{"formula": "cubic CuPd₂In", "sg": "Fm-3m", "case": "lattice fixed to that of HfPd₂In", "xc": "HISS", "calculated band gap [eV]": 0.0}
{"formula": "cubic Sr₂InTaO₆", "sg": "Fm-3m", "case": "lattice fixed to that of Sr₂FeTaO₆", "xc": "PET-OMat-S (machine-learned potential)", "remark": "without LO-TO splitting", "ω_max(Γ) [1/cm]": 988}
{"formula": "monoclinic Cs₂Rb₃LiF₆", "sg": "C2", "xc": "PET-MAD-S 1.6 (machine-learned potential)", "enthalpy of formation [eV/atom]": -2.8}
{"formula": "Fr2NaBiH2F4", "sg": "I4/mmm", "xc": "r2SCANh", "V/N [Å³ per atom]": 20}
{"formula": "cubic Fr₂MoCuI₆", "sg": "Fm-3m", "xc": "PBEsol+U", "remark": "not the ground state", "V/N [Å³ per atom]": 36}
{"formula": "orthorhombic La₂BiSb₂", "sg": "Immm", "xc": "TM", "calculated band gap [eV]": 0.0}
{"formula": "orthorhombic Ag₂GeSSe₂", "sg": "Imm2", "xc": "optB88-vdW", "remark": "doubtful: it includes the strain energy of another functional's geometry", "enthalpy of formation [eV/atom]": -0.2}
{"formula": "orthorhombic Y₃SeP₂", "sg": "Immm", "xc": "HSE06", "calculated band gap [eV]": 0.0}